According to PET-OMat-S (machine-learned potential), CoGe2NiTi2 [Pmc2_1, orthorhombic] has a formation energy per atom of -0.64 eV atom⁻¹.
At the DFT-PBEsol level, Ir2RhCo3 [P3m1] shows a formation energy per atom of 0.09 eV atom⁻¹.